{"compound": "tetragonal Cd2STe", "space_group": "I-42d", "system": "Cd(i)⁰ center, supercell size: 40 atoms, reference: pure elements", "method": "DFT-HSE06", "defect formation enthalpy ΔH_f [eV]": 2.38}
{"compound": "perovskite scandium chromite", "method": "DFT-HSE06", "remark": "not the ground state", "mean atomic volume [Å³/atom]": 9.9}